DFT results

Within PBEsol, Ag12InAu3 intermetallic [Im-3m] is found to have an enthalpy of formation of -0.05 eV per atom.
Ta2IrAl3 intermetallic [P63/mmc] was studied in BEEF-vdW (remark: doubtful: it includes the strain energy of another functional's geometry), where its enthalpy of formation equals -0.58 eV per atom.
Zr3Mn3Ir3SiGe2 [Imm2] was studied in HSE06, where its enthalpy of formation equals -0.32 eV per atom.
Within OFR2, ordered Cd0.5Zn0.25Hg0.25Se0.5Te0.5 [Cm] (remark: doubtful: it includes the strain energy of another functional's geometry) is found to have an enthalpy of formation of -0.44 eV per atom.
Within r²SCAN+D3(BJ), TaTe4Cl [C2/c] is found to have an enthalpy of formation of -0.46 eV per atom.
Ta2Nb2W5 intermetallic [Immm] was studied in PET-OMat-S (machine-learned potential), where its enthalpy of formation equals -0.05 eV per atom.
ordered Hf0.5Ti0.5Au [C2/m] was studied in r2SCAN, where its enthalpy of formation equals -0.51 eV per atom.
Ni7AgAu4In4 [P-43m] was studied in HSE06 (remark: doubtful: it includes the strain energy of another functional's geometry), where its enthalpy of formation equals -0.09 eV per atom.
Within SevenNet-l3i5 (machine-learned potential), LaTaN2O [Pbcm] is found to have an enthalpy of formation of -2.00 eV per atom.
Within LDA, ordered Hf1.5Zr0.5CrMn3 [R3m] (remark: doubtful: it includes the strain energy of another functional's geometry) is found to have an enthalpy of formation of -0.22 eV per atom.
Within BLYP, RuPb2 [I4/mcm] is found to have an enthalpy of formation of 0.33 eV per atom.
An ultrathin sheet of ZrSnTe4 (zirconium tin telluride) [P2/m] (1-layer) was studied in r²SCAN+D3(BJ)-ATM, where its enthalpy of formation equals -0.49 eV per atom.
Within HSE06, Co2NiSi3 (cobalt nickel silicide) [P-3m1] (remark: doubtful: it includes the strain energy of another functional's geometry) is found to have an enthalpy of formation of -0.20 eV per atom.
SrCo2N2 (strontium cobalt nitride) [I4/mcm] was studied in r²SCAN+rVV10, where its enthalpy of formation equals -0.38 eV per atom.
Within r2SCAN, Mn5Te4 (manganese telluride) [I4/m] (remark: doubtful: it includes the strain energy of another functional's geometry) is found to have an enthalpy of formation of -0.01 eV per atom.
NiAu4Ag [P4/mmm] was studied in PBEsol, where its enthalpy of formation equals 0.00 eV per atom.
Within HSE06, ordered Sr2AsCl0.5Br0.5 [P2/m] is found to have an enthalpy of formation of -1.80 eV per atom.
ordered Ta1.5Nb1.5GaN [Cm] was studied in HSE06, where its enthalpy of formation equals -0.78 eV per atom.
SrGe2I6 [C2/m] was studied in LDA (remark: doubtful: it includes the strain energy of another functional's geometry), where its enthalpy of formation equals -1.12 eV per atom.
Within LDA, Mn2Fe3Ni7 intermetallic [F222] (remark: doubtful: it includes the strain energy of another functional's geometry) is found to have an enthalpy of formation of 0.12 eV per atom.
TaNiSi [Pnma] was studied in r2SCAN, where its enthalpy of formation equals -0.71 eV per atom.
Within r²SCAN+SOC, TaNbGe4 [C2/m] (remark: doubtful: it includes the strain energy of another functional's geometry) is found to have an enthalpy of formation of -0.19 eV per atom.
La4PtNiPd2 intermetallic [Pmm2] was studied in r²SCAN+rVV10, where its enthalpy of formation equals -0.78 eV per atom.
NiPt2TiZr2Ge3 [Imm2] was studied in MACE-MPA-0 (machine-learned potential), where its enthalpy of formation equals -0.84 eV per atom.
NiF5 (nickel fluoride) [C2/c] was studied in LDA, where its enthalpy of formation equals -1.45 eV per atom.
Within MACE-MPA-0 (machine-learned potential), Ta6FeRu intermetallic [C2/m] is found to have an enthalpy of formation of -0.11 eV per atom.
Within PBEsol, PtPdGe2 (platinum palladium germanide) [Pmn21] is found to have an enthalpy of formation of -0.52 eV per atom.
Within N12, a sheet of RhSbSe4 [C2/m] (1 layer) (remark: doubtful: it includes the strain energy of another functional's geometry) is found to have an enthalpy of formation of -0.34 eV per atom.
Within PBEsol, ordered HgS0.25Te0.75 [P-4m2] is found to have an enthalpy of formation of -0.13 eV per atom.
Within SevenNet-l3i5 (machine-learned potential), Cu4Ni3CoMo2Nb6 [Fmm2] (remark: doubtful: it relaxed to a cell whose proportions differ from the given one's by over 8%) is found to have an enthalpy of formation of -0.02 eV per atom.
Nb4Mo8Ir3Rh [Cm] was studied in r²SCAN+SOC (remark: doubtful: it includes the strain energy of another functional's geometry), where its enthalpy of formation equals -0.21 eV per atom.
PdGeBi [C2/m] was studied in HSE06 (remark: doubtful: it includes the strain energy of another functional's geometry), where its enthalpy of formation equals -0.27 eV per atom.